Computed values

According to transition-state theory on r²SCAN+rVV10, the reaction AsH3(g) → AsH2* + H* (dissociative adsorption) at the two atoms of one dimer (bare Ge and bare Ge) on clean Si(001)-(2×1) with the top three layers replaced by Ge (2.36 nm² supercell) (remark: this method missed its lab check on barriers) has a log10 k_ads→TS (k in s⁻¹) at 800 °C of 9.1 and a log10 k_ads→TS (k in s⁻¹) at 1000 °C of 9.6.

At the RPBE//rev-vdW-DF2 level, the (CH₃)₃CN adlayer on the Si-terminated (101̄1) surface of hexagonal MoSi₂ (supercell area of 1.07 nm²) (remark: not checked against measurements) shows a Ē_f per adsorbate (θ = 0.9 nm⁻², zero of energy: CH₄(g), NH₃(g), H₂(g)) of 3.57 eV, a Ē_f per adsorbate (θ = 1.9 nm⁻², zero of energy: CH₄(g), NH₃(g), H₂(g)) of 3.56 eV, a Ē_f per adsorbate (θ = 2.8 nm⁻², zero of energy: CH₄(g), NH₃(g), H₂(g)) of 3.87 eV and a Ē_f per adsorbate (θ = 3.7 nm⁻², zero of energy: CH₄(g), NH₃(g), H₂(g)) of 4.25 eV.

According to r²SCAN + harmonic transition-state theory, a Si•(O₂Si) dangling bond near the Si(110)/SiO₂ boundary (1.4 Å into the amorphous SiO2 from interface 1, total charge 0, reaction: Si-H → bare Si + H on a nearby anion) (remark: one path at one site in one model; only H's modes are counted; no tunnelling; the same calculation in HSE06 missed its lab check) has a hydrogen/deuterium rate ratio of the forward reaction at 125 °C of 2.1, a hydrogen/deuterium rate ratio of the forward reaction at 400 °C of 1.7, a KIE (kH/kD) of the reverse reaction at 125 °C of 4.4 and a KIE (kH/kD) of the reverse reaction at 400 °C of 2.5.

According to optB88-vdW//r²SCAN+rVV10, the reaction O-H* + HfCp2Me2 → O-Hf(C5H5)2Me* + CH4 (HfCp2Me2 = bis(cyclopentadienyl)dimethylhafnium) at a full inhibitor layer of bis(dimethylamino)dimethylsilane (bound by SiMe2(NMe2)2 + H* → SiC4H12N* + C2H7N; 1.7 per nm²), less one molecule per cell, on amorphous HfO₂ surface with an OH density of 6.7 nm⁻² (surface cell area 1.19 nm²) (remark: not checked against measurements; one patch of a glass that a learned potential made) has an energy of the transition state with respect to the separated reactants of -0.28 eV, an Ea from the adsorbed state of 1.08 eV, a shift of the transition-state energy by the inhibitor, inhibited less uninhibited surface, each at its best site of 0.18 eV, an energy of the adsorbed products relative to the separated reactants of -2.61 eV and an overall reaction energy, separated reactants to separated products of -2.31 eV.

At the ωB97X-D3(BJ) level, gaseous BEtCl⁺ (singlet, cation of: chloro(ethyl)boron) shows a ZPE correction of 1.902 eV.

According to PBE0-D3(BJ)/SMD//B3LYP-D4, the aqueous cleavage of the Si-Si bond of Si(SiH3)(CH3)(OH)-SiH3 (a cluster model of silicon with carbon) by HF (3 further explicit waters, etchant at 1 mol/L, associative path) (remark: this method missed its lab check) has a reactant-complex free energy at 25 °C, referenced to the free reactants of 14.8 kJ mol⁻¹, a Gibbs free energy of the first transition state (Si-F bond formation and 2 H transfers) relative to the separated reactants at 25 °C of 76.1 kJ mol⁻¹, a Gibbs free energy of the intermediate (adduct) relative to the separated reactants at 25 °C of 70.0 kJ mol⁻¹, a ΔG(TS2) vs. separated reactants (Si–Si cleavage, 2 H transfers, 25 °C) of 89.5 kJ mol⁻¹ and a free energy of the product complex with respect to the isolated reactants at 25 °C of -79.9 kJ mol⁻¹.

At the HISS level, the N dopant at the O site of amorphous In-Zn-O with cation ratio In:Zn = 1:2 (host O site with Zn/In/Zn/In neighbours originally at 2.00/2.08/2.09/2.09 Å) (remark: a learned potential made the glass; not checked against measurements, and a related check on crystals missed; a single hole may be bound too weakly; one site in one model; may include the glass's own relaxation; includes a lasting rearrangement of the glass) shows an effective correlation energy U_eff of -0.35 eV.

At the r²SCAN+rVV10 level, the ligand transfer F* + TiCl4 → Cl* + TiFCl3, which hands Cl to the added Al atom (originally bonded to 5 F) on α-AlF₃ (011̄2) surface with one additional AlF₃ unit on it (1.92 nm² supercell) (remark: this method missed its lab check on barriers; a higher saddle may lie on the way; a lower path may exist; the barrier may be largely the molecule's release from another site) shows an intrinsic activation energy (relative to the adsorbed reactant) of 1.79 eV, an ETS − E_separated reactants of 0.14 eV, an ETS − E_products(ads) of 1.85 eV and a highest overall barrier between any state and a later state, with the desorption step counted of 1.81 eV.

According to DFT-r2SCAN, a Ga atom (bonded to 4 O; to 5 O without the defect; 2.82 Å from the defect) at interstitial H (charge -1; as H on metal; nearest metals Ga at 1.5 Å, Ga at 2.2 Å, Ga at 2.8 Å, Ga at 3.1 Å and Ga at 3.7 Å) in amorphous InGaO_x (In/Ga = 1/2) (remark: such values missed their lab check; a learned potential made the glass; usually not the lowest form at this charge; includes a lasting rearrangement of the glass; the sign means little, as η is near 1) has a ⁷¹Ga C_Q of 26.8 MHz and an asymmetry parameter η of the electric field gradient tensor of 0.97.

According to optB88-vdW//rev-vdW-DF2, the surface reaction CH₃CC_ads → CH₂CC_ads + H_ads on single-crystal Mo(110) (remark: not checked against measurements) has a surface reaction energy ΔE, each adsorbate in its own cell of 0.20 eV.

At the transition-state theory on optB88-vdW//r²SCAN+rVV10 level, the reaction [C4H12NSi]* + Ru(PhEt)(Et-chd) → [C4H12NSi]Ru(PhEt)* + Et-chd (Ru(PhEt)(Et-chd) = (1-ethyl-1,4-cyclohexadiene)(ethylbenzene)ruthenium) at a full inhibitor layer of bis(dimethylamino)dimethylsilane (bound by SiMe2(NMe2)2 + H* → SiC4H12N* + C2H7N; 2.1 per nm²) on amorphous SiO2 with 4.1 OH per nm² (1.45 nm² cell, gas at 10 Pa) (remark: not checked against measurements; a spectator ligand has slipped on or left its metal; from a constrained structure, not a true saddle; one patch of a glass that a learned potential made; the slab has a lower form; the true top may be higher; with estimated vibrations) shows a log10[k(250 °C)/s⁻¹] for the adsorbed precursor state reacting of -21.4.

According to ωB97M-V/SMD//B3LYP-D4, the fourth transition state in the aqueous cleavage of the Si-N bond of Si(NH2)2(OH)-NHSiH3 (a cluster model of silicon nitride) by water (helped by NH3) (3 further explicit waters, etchant at 1 mol/L, associative path; at this point: H transfer) has a Wiberg index of the scissile Si–N bond to the leaving group of 0.37, a partial charge on the central Si from IAO population analysis of 1.77 e and a partial charge on the leaving nitrogen from intrinsic atomic orbital analysis of -0.95 e.

According to r²SCAN+rVV10, polar orthorhombic (Pca21) Hf0.5Zr0.5O2 with Gd on 6.25% of the cation sites and compensating vacancies on 1.56% of the O sites ((111) film at +1% biaxial strain, one quasi-random Hf15Zr15Gd2O63 cell, uniform polarization reversal through the tetragonal structure) (remark: not checked against measurements; the tetragonal structure is distorted) has a polarization switching barrier of 46.0 meV per formula unit, an energy offset of the reversed-polarization state from the starting state, without dopant migration of 18.7 meV per formula unit, a spontaneous polarization Ps (half the switched charge along c) of 46.5 μC cm⁻² and an out-of-plane spontaneous polarisation of 26.7 μC cm⁻².

At the RPBE level, a 5-atom Ir cluster on Cu(100) (unreacted with the surface) (remark: the same calculation in r2SCAN+rVV10 missed its lab check; a larger cell may hold a lower, longer shape) shows an energy of the heaped or upright form less the flat-lying form of 0.42 eV.

According to ωB97M-V without VV10//ωB97X-D3(BJ), gaseous WOCl4(OMe2) (name: tetrachloro(dimethyl ether)oxotungsten) (remark: not checked against measurements) has a rotationally averaged electronic polarisability in the static limit of 20.2 Å^3.

According to ωB97M-V//ωB97X-D3(BJ), gas-phase AlH⁺ production via e⁻ + AlH(NCO) → AlH⁺ + NCO + 2e⁻ (remark: not checked against measurements) has a 0 K thermochemical limit for the reaction of 11.84 eV.

According to DFT (LDA), a parallel bilayer of CdI2-type PbCl2 on InSe in AbbA CaB stacking (sites labeled bottom to top, uppercase for anions and lowercase for cations, strained to the same lattice parameter) (remark: not checked against measurements) has a VBM energy with the top-side vacuum level set to zero of -6.004 eV and a vacuum-aligned CBM (top-side vacuum reference) of -4.666 eV.

According to r²SCAN+rVV10, the reaction SiHCl3(g) → SiCl3* + H* (dissociative adsorption) at two neighbouring atoms of a step's edge (bare Si and bare Si) on otherwise H-terminated 4H-SiC(0001̄) with bilayer steps (2.62 nm² supercell) (remark: not checked against measurements; a structure isn't fully relaxed; its electronic state is in doubt) has an E_ads before reaction (negative = bound) of -0.40 eV and an overall reaction energy, from the separated reactants to the product of -3.03 eV.

At the DFT-r2SCAN level, the (0001) surface of Zn (zinc) (P6₃/mmc, hexagonal) (19.7 Å thick slab, relaxed (1×1) surface, cleaved between atomic layers 2.46 Å apart) shows a work function φ of 4.20 eV. When Zn (hcp, P63/mmc) is measured, the work function is 4.24 eV (polycrystal).

At the PBE0-D3(BJ)//ωB97X-D3(BJ) level, gaseous PbOF (name: fluorooxolead) (remark: not checked against measurements) shows an IP_vert of 10.50 eV, a vertical EA of 2.31 eV, an adiabatic EA of 2.68 eV and a VDE of the anion of 3.03 eV.

According to LC-ωPBE-D3(BJ)/SMD//B3LYP-D4 with no outer waters, the reaction [Mn(H₂O)₆]²⁺ + C₃H₃N₂⁻ ⇌ [Mn(C₃H₄N₂)(OH)(H₂O)₄]⁺ + H₂O in aqueous solution (ligand, in any protonation state: pyrazole) (remark: the same calculation in ωB97M-V/SMD missed its lab check; the method's mean absolute error on like measurements is 8.8 log units) has a log10 of the stability constant at 25 °C of 12.6.

At the DFT-r2SCAN level, a substitutional hydrogen impurity in cubic diamond (carbon) (charge state -1, 2 unpaired electrons, off-center H) shows a d(H–C) for the nearest C atom among the neighbours of H and of its original site of 1.07 Å, a H–C bond-stretching force constant (closest C atom among the neighbours of H and of its original site) of 29.7 eV/Å², an interatomic distance from H to each of its 2nd to 4th nearest C among the neighbours of H and of its original site of 1.94 Å and a radial force constant for the 2nd to 4th shortest H–C contacts (counting C atoms neighbouring H or its unrelaxed site) of 0.4 eV/Å².

At the scalar-relativistic CCSD(T) level, an isolated system of one neutral antimony atom and one neutral rhenium atom (zero of energy at infinitely separated atoms, lowest electronic state obtained) (remark: not checked against measurements; lacks spin-orbit coupling, which matters here; less sure, as one determinant describes the pair poorly) shows a potential energy of interaction with the atoms 2.4 Å apart of -1.507 eV.

According to DFT-r2SCAN, zinc replacing aluminum in Al₇BN₈ (Cm, monoclinic) (alloy with ordered site occupancy, 4b crystallographic site with 4 adjacent nitrogen atoms, 1.90 Å away on average) has a zinc Bader net charge at a total defect charge of +3 of 1.11 e, a zinc Bader net charge at a total defect charge of +2 of 1.11 e and a zinc Bader net charge at a total defect charge of -1 of 1.08 e.

At the rev-vdW-DF2 level, the reaction Pt(MeCp)* + H* → Pt* + MeCpH* on Pt(111) (MeCpH: 1-methylcyclopentadiene) (remark: this method puts whole depositions too far uphill) shows a surface reaction energy ΔE, each adsorbate in its own cell of 0.32 eV.

According to optB88-vdW//rev-vdW-DF2, the reaction Al(C2H5)2* + TiCpCl3* → Al(C2H5)2Cl* + TiCpCl2* on Al-terminated Al3Ti(110) (remark: this method puts whole depositions too far uphill) has a surface reaction energy ΔE, each adsorbate in its own cell of -0.79 eV.

According to DFT-PBEsol, monoclinic (P21/c) ZrO2 with Y on 12.5% of the cation sites and compensating vacancies on 3.12% of the O sites, with the dopants filling adjacent cation planes in turn, normal to the polar phase's a axis (fully relaxed Zr₂₈Y₄O₆₂ supercell) has a pseudocubic lattice parameter, shortest axis of 5.178 Å, an intermediate-length cell edge in the pseudocubic setting of 5.216 Å and a longest edge of the pseudocubic cell of 5.333 Å.

According to r²SCAN with semicore states, an O atom (bonded to 1 In, 2 Ga and 1 Zn at 1.91 to 2.28 Å) in a-In–Ga–Zn–O with cation ratio In:Ga:Zn = 2:1:1 (defect-free, melt-quenched sample 2) (remark: such values missed their lab check; a learned potential made the glass; the sign means little, as η is near 1) has a ¹⁷O quadrupole coupling C_Q (eQV_zz/h) of -1.55 MHz.

At the rev-vdW-DF2 level, NH₃ overlayer on CoAl(110) with both Al and Co exposed (supercell area of 0.91 nm²) shows a work function at an adsorbate density of 1.1 nm⁻² of 4.09 eV, a layer-averaged Bader charge of the adsorbates at a surface density of 1.1 nm⁻² of 0.10 e, a work function at an adsorbate density of 2.2 nm⁻² of 3.34 eV, a layer-averaged Bader charge of the adsorbates at a surface density of 2.2 nm⁻² of 0.07 e, a work function at an adsorbate density of 3.3 nm⁻² of 2.95 eV and a layer-averaged Bader charge of the adsorbates at a surface density of 3.3 nm⁻² of 0.03 e.

At the PBEsol on HSE06 geometries level, the nitrogen self-interstitial in beta-silicon nitride (q = 0, S = 1/2, approximate Cs symmetry) shows a total spin-up minus spin-down population of the N atoms of 0.92 electrons and a total spin-up minus spin-down population of the Si atoms of 0.08 electrons.

According to scalar-relativistic CCSD(T), an isolated system of one neutral argon atom and one neutral cadmium atom (zero of energy at infinitely separated atoms, lowest electronic state obtained) (remark: not checked against measurements) has a potential energy of interaction with the atoms 2.4 Å apart of 1.165 eV, a potential energy of interaction with the atoms 2.6 Å apart of 0.653 eV, a potential energy of interaction with the atoms 2.8 Å apart of 0.361 eV, a potential energy of interaction with the atoms 3 Å apart of 0.192 eV, a potential energy of interaction with the atoms 3.25 Å apart of 0.078 eV and a potential energy of interaction with the atoms 3.5 Å apart of 0.023 eV.

At the DFT-r2SCAN level, interstitial hydrogen near the interface between amorphous Al₂O₃ and the underlying amorphous In₃GaZn₂O₈ (3.6 Å deep in the amorphous In₃GaZn₂O₈ measured from interface #2, number of bonds: 1 to O for charge +1 e, 1 to In and 1 to Zn for charge -1 e) (remark: one site in one model; shallow levels aren't counted) shows an only stable charge state within the gap of amorphous In₃GaZn₂O₈ of 1 e.